Simulation summary

At the DD-PBE0 on HSE06 geometries level, Al on Si's site in ZrSiO4 in I41/amd (charge +1, spin 1, about C2 symmetry, nucleus: O with 1 Si at 1.63 Å and 2 Zr at 2.12 to 2.34 Å, 2.79 Å from the atom with the most spin, mean of 2 alike) (remark: a lower, rearranged state exists) shows an isotropic ¹⁷O hyperfine coupling a of -2.65 MHz, an axial ¹⁷O hyperfine coupling b (A∥ = a + 2b) of -2.99 MHz, a quadrupole coupling eQVzz/h of ¹⁷O of 2.89 MHz and a net spin on the atom (in its Voronoi cell) of 0.032 electrons. According to DD-PBE0 on HSE06 geometries, a complex of a W dopant on a Hf site and a vacant O site in HZO in Pc, monoclinic (polar orthorhombic phase, Hf and Zr in alternate (001) planes, charge -1, spin 1/2, on the O site with 1 Hf and 2 Zr at a mean 2.11 Å, about C1 symmetry, nucleus: O with 2 Zr at 2.02 to 2.19 Å and 1 Hf at 2.11 Å, 3.56 Å from the atom with the most spin) (remark: this charge is never the stable one; the ground state is unsure) has an isotropic ¹⁷O hyperfine coupling a of -4.37 MHz, an axial ¹⁷O hyperfine coupling b (A∥ = a + 2b) of -1.63 MHz, a quadrupole coupling eQVzz/h of ¹⁷O of 1.35 MHz and a net spin on the atom (in its Voronoi cell) of 0.015 electrons. According to DD-PBE0 on HSE06 geometries, a complex of an Ag dopant on a Zn site and a vacant Zn site in zinc(II) oxide (charge +1, spin 1, about C1 symmetry, nucleus: O with 3 Zn at 1.96 to 2.00 Å and 1 Ag at 2.25 Å, 6.22 Å from the atom with the most spin) (remark: the ground state is unsure) has an isotropic ¹⁷O hyperfine coupling a of -17.4 MHz, an axial ¹⁷O hyperfine coupling b (A∥ = a + 2b) of -12.4 MHz, a quadrupole coupling eQVzz/h of ¹⁷O of -4.31 MHz and a net spin on the atom (in its Voronoi cell) of 0.151 electrons. At the HSE06 level, a complex of an Al dopant on a Si site and a Hf dopant on a Si site in alpha-quartz silicon dioxide in P3_221, trigonal (charge 0, spin 1/2, about C1 symmetry, nucleus: O with 1 Al at 1.79 Å and 1 Hf at 2.01 Å, with the most spin) (remark: HSE06, which gave the structure, may spread the hole too far) shows an isotropic ¹⁷O hyperfine coupling a of -45.3 MHz, an axial ¹⁷O hyperfine coupling b (A∥ = a + 2b) of -101 MHz, a quadrupole coupling eQVzz/h of ¹⁷O of -11.9 MHz, a field-gradient asymmetry η of 0.15, a net spin on the atom (in its Voronoi cell) of 0.674 electrons and a net s spin on the atom (in its PAW sphere) of 0.010 electrons. According to HSE06, a complex of a Si dopant on a La site and an O interstitial in A-type lanthana (charge 0, spin 1/2, about C1 symmetry, nucleus: O with 1 Si at 1.65 Å and 3 La at 2.59 to 3.15 Å, part of the defect, 2.2 Å from the atom with the most spin) (remark: this charge is never the stable one) has an isotropic ¹⁷O hyperfine coupling a of -70.2 MHz, an axial ¹⁷O hyperfine coupling b (A∥ = a + 2b) of -66.6 MHz, a quadrupole coupling eQVzz/h of ¹⁷O of -5.80 MHz, a field-gradient asymmetry η of 0.81, a net spin on the atom (in its Voronoi cell) of 0.403 electrons and a net s spin on the atom (in its PAW sphere) of 0.011 electrons. According to DD-PBE0 on HSE06 geometries, C on O's site next to Ge on Zr's site in monoclinic ZrO2 in P21/c (charge +1, spin 1/2, on the O site with 4 Zr at a mean 2.21 Å, about C1 symmetry, nucleus: O with 3 Zr at 2.09 to 2.18 Å, 2.73 Å from the atom with the most spin) (remark: this charge is never the stable one) has an isotropic ¹⁷O hyperfine coupling a of -10.6 MHz, an axial ¹⁷O hyperfine coupling b (A∥ = a + 2b) of -3.11 MHz, a quadrupole coupling eQVzz/h of ¹⁷O of -1.13 MHz and a net spin on the atom (in its Voronoi cell) of 0.021 electrons. According to r2SCAN on HSE06 geometries, a complex of a Sr dopant on a Hf site and a vacant O site in hafnia in Pca2_1, orthorhombic (charge +1, spin 1/2, on the O site with 3 Hf at a mean 2.10 Å, about C1 symmetry, nucleus: O with 3 Hf at 2.07 to 2.81 Å, 1 O at 2.19 Å and 1 Sr at 2.67 Å, with the most spin) (remark: this charge is never the stable one; the electron may be partly the host's own; in a test radical the isotropic part was over 25% off the all-electron value) has an isotropic ¹⁷O hyperfine coupling a of -76.1 MHz and an axial ¹⁷O hyperfine coupling b (A∥ = a + 2b) of -77.0 MHz. According to DD-PBE0 on HSE06 geometries, a complex of a Si dopant on an Y site and a vacant Y site in bixbyite yttria (charge -1, spin 1/2, on the Y site with 6 O at a mean 2.28 Å and the Y site with 6 O at a mean 2.28 Å, about C1 symmetry, nucleus: O with 1 Si at 1.68 Å and 3 Y at 2.53 to 2.87 Å, 2.72 Å from the atom with the most spin) (remark: this charge is never the stable one) has an isotropic ¹⁷O hyperfine coupling a of -11.5 MHz, an axial ¹⁷O hyperfine coupling b (A∥ = a + 2b) of -9.12 MHz, a quadrupole coupling eQVzz/h of ¹⁷O of -4.08 MHz and a net spin on the atom (in its Voronoi cell) of 0.050 electrons. According to r2SCAN on HSE06 geometries, an Al dopant on a Ge site in alpha-quartz germania in P3_121, trigonal (charge 0, spin 1/2, about C1 symmetry, nucleus: O with 1 Al at 1.70 Å and 1 Ge at 1.71 Å, 2.77 Å from the atom with the most spin) (remark: HSE06, which gave the structure, may spread the hole too far; in a test radical the isotropic part was over 25% off the all-electron value) has an isotropic ¹⁷O hyperfine coupling a of -5.99 MHz and an axial ¹⁷O hyperfine coupling b (A∥ = a + 2b) of -11.3 MHz. At the PBEsol on HSE06 geometries level, a complex of a F dopant on an O site and a P dopant on a Si site in hafnon (hafnium orthosilicate) (charge -1, spin 1/2, about C1 symmetry, nucleus: O with 1 Si at 1.66 Å and 2 Hf at 2.07 to 2.28 Å, 2.87 Å from the atom with the most spin) (remark: this charge is never the stable one) shows an isotropic ¹⁷O hyperfine coupling a of -13.5 MHz, an axial ¹⁷O hyperfine coupling b (A∥ = a + 2b) of -1.79 MHz, a quadrupole coupling eQVzz/h of ¹⁷O of 2.88 MHz and a net spin on the atom (in its Voronoi cell) of 0.016 electrons. At the HSE06 level, a complex of a Cl dopant on an O site and a F dopant on an O site in alpha-aluminum oxide (charge +1, spin 1/2, about C1 symmetry, nucleus: O with 4 Al at 1.83 to 2.04 Å, 2.04 Å from the atom with the most spin) (remark: this charge is never the stable one) shows an isotropic ¹⁷O hyperfine coupling a of -131 MHz, an axial ¹⁷O hyperfine coupling b (A∥ = a + 2b) of -10.6 MHz, a quadrupole coupling eQVzz/h of ¹⁷O of 3.10 MHz, a field-gradient asymmetry η of 0.44, a net spin on the atom (in its Voronoi cell) of 0.086 electrons and a net s spin on the atom (in its PAW sphere) of 0.014 electrons. At the PBEsol on HSE06 geometries level, Fe on Ga's site next to Li on Ga's site in beta-Ga2O3 in C2/m (charge +1, spin 3, on the Ga site with 4 O at a mean 1.84 Å and the Ga site with 6 O at a mean 2.00 Å, about C1 symmetry, nucleus: O with 2 Ga at 1.89 to 2.01 Å and 1 Li at 1.92 Å, 3.54 Å from the atom with the most spin) (remark: not a gapped ground state in this method) shows an isotropic ¹⁷O hyperfine coupling a of -5.74 MHz, an axial ¹⁷O hyperfine coupling b (A∥ = a + 2b) of -15.8 MHz, a quadrupole coupling eQVzz/h of ¹⁷O of -7.79 MHz and a net spin on the atom (in its Voronoi cell) of 0.625 electrons. According to HSE06, a Fe dopant on a Mg site in magnesia (charge +1, spin 5/2, about Oh symmetry, nucleus: O with 1 Fe at 2.05 Å and 5 Mg at 2.12 to 2.18 Å, 2.05 Å from the atom with the most spin, mean of 6 alike) has an isotropic ¹⁷O hyperfine coupling a of -10.1 MHz, an axial ¹⁷O hyperfine coupling b (A∥ = a + 2b) of -2.57 MHz, a quadrupole coupling eQVzz/h of ¹⁷O of -1.60 MHz, a field-gradient asymmetry η of 0.00, a net spin on the atom (in its Voronoi cell) of 0.113 electrons and a net s spin on the atom (in its PAW sphere) of 0.006 electrons. According to r2SCAN on HSE06 geometries, a Pd dopant on a Sn site in cassiterite (stannic oxide) (charge -1, spin 1/2, about C2h symmetry, nucleus: O with 2 Sn at 1.99 to 2.00 Å and 1 Pd at 2.19 Å, 2.19 Å from the atom with the most spin, mean of 2 alike) (remark: in a test radical the isotropic part was over 25% off the all-electron value) has an isotropic ¹⁷O hyperfine coupling a of -98.9 MHz and an axial ¹⁷O hyperfine coupling b (A∥ = a + 2b) of -20.3 MHz.